DFT results

Calculations on the combined attack of HF and H3O⁺ on a Sc(OH)2(H2O)-NHSc(OH)2(H2O) cluster representing ScN with Sc–N bond rupture in aqueous medium (3 further explicit waters, etchant at 1 mol/L, its parts already together, a path on which the metal first binds the new group) with ωB97M-V/SMD//B3LYP-D4 (remark: this method missed its lab check; the metal has fewer neighbors than in many solids, so may react far more easily than its film; the metal may hold too few waters; ωB97M-V's barriers on metals are below measured ones; forms with a further bridge, which can be much lower, were left out) yield a Gibbs energy barrier at 25 °C (largest rise from the reactants or any minimum reached first) of 53.9 kJ/mol and a log10 of the Eyring rate per bond in s⁻¹ (25 °C, 1 mol/L of preassociated etchant) of 3.3.